DFT results

DFT-LDA predicts that Ba2SrTi3O9 (space group P-3m1) (remark: doubtful: the cell and its end members may not have kept one structure) has an energy of mixing from BaTiO3 and SrTiO3 in the Pm-3m structure of 4.800 meV/atom.